mBEEF run on trigonal Ni₂InGa₂ (101̄0) surface in P3̄m1, thickness t = 11.0 Å finished: E_vac − E_F = 4.8 eV
DFT (r2SCAN) run on tetragonal Rh₂PdSn (100) surface in I4/mmm, thickness t = 4.1 Å finished: E_vac − E_F = 4.8 eV
DFT (r2SCAN) run on orthorhombic Sc₅Sb₄Se (100) surface in Immm, thickness t = 8.1 Å finished: E_vac − E_F = 3.9 eV
DFT (PBEsol) run on Ca₂MnI₆, neutral vacant I site in a sheet, supercell of 36 atoms finished: E_vac − E_F = 3.7 eV
hybrid DFT (HSE06) run on monoclinic YAu₃Ga₂ (100) surface in C2/m, thickness t = 15.2 Å finished: E_vac − E_F = 4.5 eV
DFT (r2SCAN) run on hexagonal SrMgGa₄ (112̄0) surface in P6̄m2, thickness t = 4.4 Å finished: E_vac − E_F = 3.7 eV
DFT (PBEsol) run on tetragonal YNi₂Al₂ (100) surface in I4/mmm, thickness t = 5.9 Å finished: E_vac − E_F = 4.1 eV
DFT (LDA) run on hexagonal PtAuAg₂ (112̄0) surface in P6̄m2, thickness t = 8.4 Å finished: E_vac − E_F = 4.7 eV
DFT (r2SCAN) run on NiAl2 in C2/m, (100) surface, 6.4 Å film finished: E_vac − E_F = 4.6 eV
hybrid DFT (HSE06) run on tetragonal PdCu₈ (100) surface in I4/mmm, thickness t = 3.8 Å (remark: doubtful: the k-mesh, or the interpolation on it, may be too coarse) finished: E_vac − E_F = 4.3 eV
DFT (LDA) run on EuGe2-type BaSi₂ (101̄1) surface, thickness t = 11.6 Å finished: E_vac − E_F = 3.2 eV
hybrid DFT (HSE06) run on hexagonal WMo₂Ru₃ (112̄0) surface in P6̄m2, thickness t = 5.5 Å finished: E_vac − E_F = 4.4 eV
DFT (r2SCAN) run on ZrTi6Sb6 in P6/mmm, (10-11) surface, 12.9 Å film finished: E_vac − E_F = 4.1 eV
DFT (r2SCAN) run on orthorhombic Pt₃Ag₇ (110) surface in Pmm2, thickness t = 6.9 Å finished: E_vac − E_F = 4.8 eV
hybrid DFT (HSE06) run on tetragonal MgWRh₂ (110) surface in P4/mmm, thickness t = 10.1 Å finished: E_vac − E_F = 4.4 eV
hybrid DFT (HSE06) run on Rh2Ni in Pmmn, (001) surface, 15.5 Å film (remark: doubtful) finished: E_vac − E_F = 4.3 eV
DFT (r2SCAN) run on tetragonal RuNi₄ (110) surface in I4/m, thickness t = 7.9 Å finished: E_vac − E_F = 4.6 eV
mBEEF run on monoclinic MgHf₂S₄ (001) surface in C2/m, thickness t = 5.5 Å (remark: doubtful) finished: E_vac − E_F = 5.5 eV
DFT (r2SCAN) run on hexagonal Nb₄AlC₂P (112̄0) surface in P6̄m2, thickness t = 7.9 Å finished: E_vac − E_F = 3.7 eV
HSEsol run on trigonal SrLaIr₂Ga₂ (112̄0) surface in P3̄m1, thickness t = 6.4 Å finished: E_vac − E_F = 3.4 eV
hybrid DFT (HSE06) run on ZrTi2Nb6 in C2/m, (001) surface, 14.0 Å film finished: E_vac − E_F = 4.5 eV
DFT (PBEsol) run on La2PdCuGe2 in P-6m2, (11-20) surface, 4.3 Å film finished: E_vac − E_F = 3.9 eV
DFT (r2SCAN) run on CoPt₂Ni₂Si₄, thin film exposing the (112̄0) face, approximately 8 Å thick finished: E_vac − E_F = 5.0 eV
hybrid DFT (HSE06) run on rhombohedral BaPdZnAl (112̄0) surface in R3m, thickness t = 4.4 Å finished: E_vac − E_F = 3.0 eV